Computed values

r²SCAN+D4 predicts that As substituting for Se (site 2 of 4) in Ga2TeSe (P3m1) (25% As) (remark: doubtful) has a net spin moment of the cell of 0.143 μB and a largest spin moment on one atom of 0.054 μB.
DFT-PBEsol gives Cu substituting for Fe in BaFeF4 (Cmc21) (1 in 4) a net spin moment of the cell of 13 μB and a largest spin moment on one atom of 3.747 μB.
DFT-PBEsol predicts that a neutral O vacancy (site 2 of 2) in SrCaTi2O6 (I-42m) (40-atom cell) (remark: doubtful: the moment doesn't fit the electron count, so bands are partly filled on this k-mesh) has a net spin moment of the cell of 0.632 μB and a largest spin moment on one atom of 0.048 μB.
DFT (LDA) gives a neutral W vacancy in 2H-WSe2 (P63/mmc) (24-atom cell) (remark: doubtful) a net spin moment of the cell of 0.002 μB and a largest spin moment on one atom of 0.000 μB.